Simulation summary

PBEsol predicts that the (11-20) surface of AgGaNBr in R3m (10.0 Å film) has an electron affinity of 5.5 eV.
PBEsol predicts that a NbLiO$_3$(001) slab in C2/c (thickness t = 4.9 Å) has an electron affinity of 3.4 eV. Experiment gives NbLiO3 (R3c) an electron affinity of 1.5 eV.